crystal; symmetry; case; functional; remark; result
3C-carborundum; -; point defect Co_i, q = +1, 2 unpaired spins, without phonon-carrier scattering; HSE06 (partly with r²SCAN force constants) + T-matrix and Boltzmann transport; "the same calculation in r2SCAN missed its lab check on dopants that give free carriers; the defect's scattering is probably a little low; leaves out scattering by the defect's spin or reorientation; may not be converged in the phonon mesh; from a small supercell, whose images affect the defect strongly"; "threshold defect concentration (lowering the lattice thermal conductivity at 300 K by 10%) 2.1e+18 cm⁻³; threshold defect concentration (lowering the lattice thermal conductivity at 300 K by 50%) 5.1e+19 cm⁻³"
HfAl; Cmcm; (Vac_Hf–N_i) defect complex; RPBE + defect scattering theory; "not checked against measurements; only metastable, as the same atoms are lower as a pair"; residual resistivity in the dilute limit (averaged over directions) 50.3 μΩ cm per at.%
amorphous InGaZnO_x (In/Ga/Zn molar ratio 1/2/1); -; "Ga atom (bonded to 4 O; 2.46 Å from the defect) at interstitial H (charge +1; as a hydroxyl; nearest metals Ga at 2.4 Å, Ga at 2.5 Å, In at 2.6 Å, Ga at 2.7 Å and In at 3.0 Å)"; HSE06 on r²SCAN geometries; "such values missed their lab check; a learned potential made the glass"; quadrupole coupling C_Q of ⁷¹Ga 16.1 MHz
amorphous InGaZnO_x (In/Ga/Zn molar ratio 3/1/1); -; "O atom (bonded to 3 In and 1 Ga; 2.94 Å from the defect) at interstitial H (charge -1; as H on metal; nearest metals Zn at 1.6 Å, In at 1.9 Å, In at 3.0 Å, In at 3.4 Å and In at 3.5 Å)"; r²SCAN; "not checked against measurements; a learned potential made the glass; usually not the lowest form at this charge; without the cell's charged background, about 0.2 eV higher per unit of positive charge; with the core hole its sign may differ"; "initial-state O 1s binding-energy shift (relative to its element's mean in the defect-free film) 0.35 eV; initial-state O 1s binding-energy shift (relative to the same atom without the defect) 0.10 eV"
reaction Co(iPr-amd)2(g) + Si2H6(g) → CoSi2(s) + 4 CH3CCH(g) + 2 CH3CN(g) + 9 H2(g) + N2(g); -; iPr-amd: N,N'-diisopropylacetamidinate; optB88-vdW//rev-vdW-DF2; this method missed its lab check, putting depositions too far uphill; "electronic reaction energy 10.74 eV; reaction free energy with each gas at 1 bar (200 °C) -0.86 eV; reaction free energy with each gas at 1 bar (300 °C) -2.86 eV; reaction free energy with each gas at 1 bar (400 °C) -4.86 eV"
gas-phase reaction Ir(Me-amd)(CO)2 + O → Ir(CH3NC(CH3)NCH2)(CO)2 + OH; -; Me-amd: N,N'-dimethylacetamidinate; ωB97M-V//ωB97X-D3(BJ); this method missed its lab check on activation energies; activation enthalpy at 298 K (from separated reactants, triplet path) -53.7 kJ/mol
anion-site Se-doped (8.33%) layered hexagonal Zn0.67Mg0.33O, constrained flat; -; 0 GPa, Zn32Mg16O44Se4 quasirandom supercell, single configuration; HSE06 on r²SCAN+rVV10 geometries; this method missed its lab check; computed band gap (counting any defect levels) 2.72 eV
α-cristobalite SiO2(101) with a single-silanol density of 4.9 nm⁻²; -; "reaction O-Ge(OEt)3* + Se(SiMe3)2 → O-Ge(OEt)2(Se(SiMe3))* + SiMe3(OEt) (ligand swap with a co-reactant; following O-H* + Ge(OEt)4 → O-Ge(OEt)3* + EtOH; the grafted Ge is bonded to one O of the surface), simulation cell of area 1.63 nm²"; r²SCAN+rVV10; not checked against measurements; "activation barrier (from the adsorbed state) 1.17 eV; transition-state energy (relative to the separated reactants) 0.48 eV; reverse barrier (from the adsorbed products) 1.54 eV; overall barrier (largest rise from any state to a later one, desorption included) 1.17 eV"
reaction MoO2Br2(g) + 9 SiH2I2(g) → MoSi2(s) + 2 SiI3OH(g) + 4 SiHI3(g) + SiBr2(g) + 6 H2(g); -; -; optB88-vdW//rev-vdW-DF2; this method missed its lab check, putting depositions too far uphill; "electronic reaction energy -2.45 eV; reaction free energy with each gas at 1 bar (200 °C) -3.61 eV; reaction free energy with each gas at 1 bar (300 °C) -3.84 eV; reaction free energy with each gas at 1 bar (400 °C) -4.10 eV"
zinc-blende GaAs; F-43m; O on As's site next to Zn on Ga's site, in its lowest form at each charge; HSE; -; "change in formation energy at a hydrostatic volume change of -1.5% (charge 0) -116 meV; change in formation energy at a hydrostatic volume change of +1.5% (charge 0) 107 meV; change in formation energy at -2% biaxial strain in the (001) plane in the most favourable orientation (charge 0) -200 meV; change in formation energy at +2% biaxial strain in the (001) plane in the most favourable orientation (charge 0) 144 meV; change in formation energy at -1% strain under uniaxial stress along [110] in the most favourable orientation (charge 0) -74 meV; change in formation energy at +1% strain under uniaxial stress along [110] in the most favourable orientation (charge 0) 7 meV"
HfZrO4; Pc; F on O's site next to Sc on Hf's site, polar orthorhombic phase, Hf and Zr in alternate (001) planes, charge 0, on the O site with 2 Hf at 2.04 to 2.13 Å and 1 Zr at 2.17 Å, atom: F with 1 Sc at 2.15 Å, 1 Hf at 2.25 Å, 1 Zr at 2.28 Å and 4 O at 2.49 to 2.76 Å, part of the defect; r²SCAN; -; Bader charge of F (ground state) -0.81 e
molybdenum (Mo); Im-3m; S randomly substituted for Mo, 6.0 defects per 100 lattice sites; GGA-PBEsol; -; "density 10.2 g/cm³; volume change from the perfect crystal with as many sites (uncertain by 0.5 points or more) -1.2 %"
aminated monoclinic HfO2(001), with 3.8 bridging NH2 and 3.8 bridging OH per nm²; -; recoil ejection of O from the surface, kick along the outward normal to the O atom, which has 3 O-Hf bonds to the surface and lies 2.63 Å below the highest atom, 1.06 nm² cell at 0 K; r²SCAN molecular dynamics; not checked against measurements; "threshold recoil energy 12.1 eV; ratio of the threshold recoil energy to the frozen-atom removal energy 1.22"
α-Al2O3; R-3c; Ni on Al's site, charge -1, 2 unpaired electrons; r²SCAN + T-matrix; "not checked against measurements; the defect's scattering is probably a little low; a charged defect's resonance can depend on the cell's size; leaves out scattering by the defect's spin or reorientation"; lowest resonant phonon-scattering frequency (sharp or broad, from the scattering phase shifts) 7.4 THz
Cl at the coherent Σ3 (112)[1-10] twin STGB of W (bcc); -; areal solute density 1.36 atoms/nm²; r²SCAN; this method missed its lab check; segregation energy from its most stable site in bulk W (negative if bound) (most stable site) -0.87 eV
clean AlN(10-10); -; "N atom (in C6H14N; bonded to 2 C, and to Al of the surface) of the adsorbed product of the step SiH3(NiPr2) → SiH3* + NiPr2*, adsorbed at a surface density of 1.08 × 10¹⁴ per cm²"; PBEsol ΔSCF on r²SCAN+rVV10 geometries; "not checked against measurements; the product may have lower forms"; core-level N 1s binding-energy shift (relative to N bonded to 2 C and Si in gaseous SiH3(NiPr2)) -0.99 eV
amorphous gallium zinc oxide (Ga:Zn = 5:1 in atomic ratio) with interstitial oxygen; -; site-averaged; r²SCAN + transition-state theory; "a learned potential made the glass; not checked against measurements; it may sooner change its charge at most sites; a lower hop is often missed"; "log10 of the lowest-barrier hop's rate per second (charge 0, the O-O bond passes to another pair of O, at 100 °C) -0.5; log10 of the lowest-barrier hop's rate per second (charge 0, the O-O bond passes to another pair of O, at 250 °C) 3.4; log10 of the lowest-barrier hop's rate per second (charge 0, the O-O bond passes to another pair of O, at 400 °C) 5.6"
amorphous In-Ga-Zn oxide (In:Ga:Zn = 1:1:4); -; "O atom (bonded to 1 In, 2 Ga and 1 Zn; 3.44 Å from the defect) at interstitial H (charge +1; as a hydroxyl; nearest metals Zn at 2.4 Å, Ga at 2.4 Å, Zn at 2.6 Å, In at 2.7 Å and Ga at 2.8 Å)"; HSE06 on r²SCAN geometries; "such values missed their lab check; a learned potential made the glass; includes a lasting rearrangement of the glass"; quadrupole coupling C_Q of ¹⁷O 2.18 MHz
surface reaction CH2N* → HCN* + H* over η2-CuAl(001) (Al/Cu termination, b < c < a setting); -; -; r²SCAN+rVV10//rev-vdW-DF2; not checked against measurements; reaction energy (each species adsorbed separately) 0.72 eV
reaction Hf(CH3)2Cp2(g) + 1/2 Si2H6(g) → HfSi(s) + 2 CpH(g) + 1/2 C2H4(g) + 1/2 H2(g) + CH4(g); -; -; rev-vdW-DF2; this method missed its lab check, putting depositions too far uphill; "electronic reaction energy 0.35 eV; reaction free energy with each gas at 1 bar (200 °C) -1.18 eV; reaction free energy with each gas at 1 bar (300 °C) -1.50 eV; reaction free energy with each gas at 1 bar (400 °C) -1.82 eV"
pristine Au(111); -; ordered monolayer of the sulfonic acid C8H18O3S (R-SO3H → RSO3* + ½ H2, R = octyl), molecular coverage 4.58 nm⁻², 1 per periodic cell; r²SCAN+rVV10 on rev-vdW-DF2 geometries; "not checked against measurements; without the herringbone reconstruction"; "reaction energy per molecule (from the uncoated surface and the gas, negative if favourable) -0.93 eV; work function of the uncoated surface 5.25 eV"
carbon (C); Fd-3m; point defect Cr_C, M_tot = 2 μ_B at q = 0, M_tot = 1 μ_B at q = -1; HSE; such energies were too low in their lab check; "vertical emission energy if radiative (electron capture at charge 0) 1.17 eV; vertical photoionization energy (electron release from charge -1) 1.22 eV; vertical emission energy if radiative (hole capture at charge -1) 4.07 eV; vertical photoionization energy (hole release from charge 0) 4.13 eV"
cleavage of the Si–Ge bond by aqueous HF2⁻ in the SiH2(GeH3)-GeH3 cluster model of SiGe; -; 4 extra explicit H2O, [etchant] = 1 M, associative pathway; ωB97M-V/SMD//B3LYP-D4; "this method missed its lab check; ωB97M-V's barriers for Ge and SiGe are far above those from measured etch rates"; "Gibbs energy barrier at 25 °C (largest rise from the reactants or any minimum reached first) 80.6 kJ/mol; log10 of the Eyring rate per bond in s⁻¹ (25 °C, 1 mol/L of etchant) -1.3; log10 of the second-order Eyring rate constant per bond in L mol⁻¹ s⁻¹ (25 °C, dilute limit) -1.3"
gas-phase protonolysis TS for Ta(OH)3Br2 + H2O → Ta(OH)4Br + HBr; -; singlet PES, step 1/2; ωB97X-D3(BJ); -; "magnitude of the imaginary frequency 80 cm-1; total Hirshfeld charge on the first reactant's atoms -0.14 e"